Calculated properties

Calculations on MoNi$_2$Al$_3$ (No. 123) with OFR2 yield a density of states within about 0.2 eV of the Fermi energy of 0.431 states/eV per atom.

Calculations on Fe$_6$Ga$_2$C (No. 123) with GGA-PBEsol yield a density of states within about 0.2 eV of the Fermi energy of 0.743 states/eV per atom, a spin polarization P close to the Fermi level of -60.61 % and a largest on-site spin moment of 2.249 Bohr magnetons.

With HISS, we obtain for Zr$_8$Pd (No. 139) a density of states within about 0.2 eV of the Fermi energy of 1.184 states/eV per atom.

Calculations on SrAgSi$_3$ (No. 107) with WC yield a density of states within about 0.2 eV of the Fermi energy of 0.232 states/eV per atom.

Calculations on Ag$_3$BiSe$_4$ (No. 215) with r²SCAN yield a density of states within about 0.2 eV of the Fermi energy of 0.548 states/eV per atom.

With LDA, we obtain for Sn$_2$PbSi (No. 187) (-3% uniaxial strain along [0001]) (remark: doubtful) a density of states within about 0.2 eV of the Fermi energy of 0.190 states/eV per atom.

With r²SCAN+SOC, we obtain for Ir$_3$Au (No. 65) a density of states within about 0.2 eV of the Fermi energy of 1.322 states/eV per atom and an avg. Fermi velocity v$_F$ of 3.271 10⁵ m/s.

Calculations on PdGe$_2$ (No. 58) with LDA yield a density of states within about 0.2 eV of the Fermi energy of 0.353 states/eV per atom.

With HSE, we obtain for TiNiGa (No. 107) a density of states within about 0.2 eV of the Fermi energy of 0.482 states/eV per atom, an avg. Fermi velocity v$_F$ of 4.229 10⁵ m/s, an isotropic shear modulus μ (Hill approximation) of 65.50 GPa, a Young's modulus (Voigt–Reuss–Hill average) of 172.3 GPa, an elastic constant C$_{11}$ of 210.8 GPa and an elastic constant C$_{12}$ of 121.6 GPa.

With rSCAN, we obtain for SrAgP (No. 187) a density of states within about 0.2 eV of the Fermi energy of 0.120 states/eV per atom.

Calculations on CuIn (No. 194) (+1.5% uniaxial strain along [1-100]) with GGA-PBEsol yield a density of states within about 0.2 eV of the Fermi energy of 0.437 states/eV per atom, an avg. Fermi velocity v$_F$ of 10.15 10⁵ m/s, a strain energy per atom of 0.286 meV per atom and a uniaxial tensile stress (negative in compression) of 0.411 GPa.

With optB88-vdW, we obtain for WRh$_2$ (No. 63) a density of states within about 0.2 eV of the Fermi energy of 0.686 states/eV per atom.

With r²SCAN, we obtain for InGa4P2Sb3 (R3m) (on the lattice of InGa4P2As3) a density of states within about 0.2 eV of the Fermi energy of 0.020 states/eV per atom.

With LAK, we obtain for La$_2$PtCu (No. 38) a density of states within about 0.2 eV of the Fermi energy of 0.888 states/eV per atom and an avg. Fermi velocity v$_F$ of 3.812 10⁵ m/s.

With BEEF-vdW, we obtain for Sn$_4$PbGeSi$_2$ (No. 8) (+3% biaxial strain in the (001) plane) a density of states within about 0.2 eV of the Fermi energy of 0.184 states/eV per atom, a strain energy per atom of 11.56 meV per atom and a mean biaxial stress (tension positive) of 1.852 GPa.

With LDA, we obtain for MgPtAl$_5$ (No. 123) a density of states within about 0.2 eV of the Fermi energy of 0.347 states/eV per atom.